Simulation summary

harmonic transition-state theory on rev-vdW-DF2 gives the reaction H$_2$* + F* → HF* + H* on Ru(0001) (remark: this method missed its lab check on barriers) a log10 of the site-normalized forward rate constant in s⁻¹ at unit coverages, 200 °C of 8.1, a log10 of the site-normalized forward rate constant in s⁻¹ at unit coverages, 300 °C of 8.8, a log10 of the site-normalized forward rate constant in s⁻¹ at unit coverages, 400 °C of 9.3 and a log10(k$_{rev}$/s⁻¹) at 300 °C, per site at unit coverages of 9.4. harmonic transition-state theory on optB88-vdW//rev-vdW-DF2 predicts that MoF$_5$* + AlH$_3$* → AlH$_3$F* + MoF$_4$* on Mo(110) (remark: the same calculation in rev-vdW-DF2 missed its lab check on barriers; a reactant or product has no intact minimum; further bonds break past the saddle) has a log10 of the site-normalized forward rate constant in s⁻¹ at unit coverages, 200 °C of 5.2, a log10 of the site-normalized forward rate constant in s⁻¹ at unit coverages, 300 °C of 6.6 and a log10 of the site-normalized forward rate constant in s⁻¹ at unit coverages, 400 °C of 7.5.